According to RPBE, oxygen vacancy near the a-La2O3/a-SiO2 interface (2.4 Å into the amorphous La2O3 from interface 1, total charge 0, reaction: the O vacancy + H2 → 2 H on its cations) (remark: one path at one site in one model; the start was held apart, and is no minimum; a lower spin state wasn't relaxed; not checked against measurements) has an E_IS − E(site⁰) − E(H2, gas) of 0.44 eV.
According to HISS, a regular Al-O bond near the interface of Al2O3 on As-terminated GaAs(001) (2.7 Å into the amorphous Al2O3 from interface 1, the upper As-terminated (001) face of GaAs against Al2O3, total charge 0, reaction: Al-O + H2 → Al-H + H-O) (remark: one path at one site in one model; the bonds that change differ from those named; not checked against measurements) has an E_IS − E(site⁰) − E(H2, gas) of 0.31 eV, a transition-state energy relative to the isolated neutral site and gas-phase H2 of 1.30 eV and an energy change from the isolated neutral site and gaseous H2 to the final state of 0.33 eV.